Compound; Space group; Theory; Result
Co₅Ni; #189; r2SCAN meta-GGA; formation energy 0.01 eV/atom
Zr₅Al₃; #140; r2SCAN meta-GGA; "electrons per atom (filled shells, Zr 4d) 3.1; band centre from the Fermi level (filled shells, Zr 4d) -1.46 eV; electrons per atom (filled shells, Al 3p) 2.4; band centre from the Fermi level (filled shells, Al 3p) -1.96 eV"
CaY₂RhO₆; #14; r2SCAN meta-GGA; "bulk over shear modulus 2.51; longitudinal sound speed 6.51 km/s; transverse sound speed 3.32 km/s; mean sound speed 3.72 km/s; Debye temperature 477 K; minimum lattice thermal conductivity 1.4 W/(m K)"
CoRh6Ga; C2/m; r2SCAN meta-GGA; "states at the Fermi level per eV per atom of its element (Co 3d) 1.05; states at the Fermi level per eV per atom of its element (Rh 4d) 0.71; states at the Fermi level per eV per atom of its element (Ga 4s) 0.033; states at the Fermi level per eV per atom of its element (Ga 4p) 0.13"
CaYAu₃; #63; r2SCAN meta-GGA; "wavelength (dip in reflectance) 400 nm; reflectance (dip in reflectance) 32 %"
K₄Sc₃US₈; #166; r2SCAN meta-GGA; states at Fermi level with spin-orbit coupling 0.10 per eV per atom
Hf₆Fe₅Co; #71; r2SCAN meta-GGA; "electrons per atom (filled shells, Hf 5d) 3.2; band centre from the Fermi level (filled shells, Hf 5d) -2.38 eV; electrons per atom (filled shells, Fe 3d) 6.9; band centre from the Fermi level (filled shells, Fe 3d) -1.60 eV; electrons per atom (filled shells, Co 3d) 7.8; band centre from the Fermi level (filled shells, Co 3d) -2.31 eV"
BaSrTi2OSe2F2; I4mm; r2SCAN meta-GGA; formation energy -2.78 eV/atom